First-principles data

The (001) surface plane of VCr2Pt8 intermetallic (Immm) (11.5 Å film) was studied in r2SCAN meta-GGA, where its work function φ equals 4.95 eV. The (100) surface plane of Nb5Bi intermetallic (Cmmm) (9.2 Å film) was studied in DFT (PBEsol), where its work function φ equals 4.43 eV. The (100) surface plane of barium gold tin antimonide BaAu2SnSb (I-4m2) (4.7 Å film) was studied in MGGAC, where its work function φ equals 3.59 eV. Within r2SCAN meta-GGA, a (110) surface slab of Sn2Ca2AsP (about 12 Å thick) is found to have a work function φ of 3.95 eV. Within HSE06 hybrid DFT, the (110) surface plane of zirconium cobalt silicide Zr2Co3Si4 (Cmce) (9.6 Å film) is found to have a work function φ of 4.38 eV. Within r2SCAN meta-GGA, the (110) surface of Y5RuCu4 (P4/mmm) (4.8 Å film) is found to have a work function φ of 3.17 eV. Within vdW-DF2, a (110) surface slab of MnPd4Cu4 intermetallic (about 11 Å thick (on the ordered crystal's own axes)) is found to have a work function φ of 5.26 eV. Within DFT-LDA, the (100) surface plane of CaPtZnAl2 intermetallic (I4mm) (6.2 Å film) is found to have a work function φ of 3.55 eV. A (001) surface slab of FeCo6Ni2 intermetallic (about 10 Å thick (on the ordered crystal's own axes), with Pd for the outermost Co) was studied in DFT-LDA, where its work function φ equals 5.11 eV. Within HSE03, a neutral Ag antisite on the Mo site (Ag_{Mo}) in a sheet of silver molybdenum bromide Ag2MoBr6 (36-atom cell) (remark: doubtful: this k-mesh is coarse for a metal) is found to have a work function φ of 6.56 eV. A (110) surface slab of Ba2Pt3 intermetallic (about 7 Å thick) was studied in r2SCAN meta-GGA, where its work function φ equals 2.93 eV. The (100) surface of Nb2Fe (I4/mmm) (4.7 Å film) was studied in r²SCAN+rVV10, where its work function φ equals 3.98 eV. The (11-20) surface of Co2AuCu3Sn6 (P312) (7.0 Å film) was studied in AM05, where its work function φ equals 4.00 eV. A (110) film of Y3ScIn4 (about 10 Å thick, with Al for the outermost In) was studied in HSE06 hybrid DFT, where its work function φ equals 3.53 eV. Within HSE06 hybrid DFT, the (100) surface plane of zirconium tantalum tungsten carbide ZrTa2WC4 (I-4m2) (11.2 Å film) is found to have a work function φ of 3.35 eV. The (10-11) surface of Pd2NiSn4 (R-3m) (3.6 Å film) was studied in r2SCAN meta-GGA, where its work function φ equals 4.39 eV.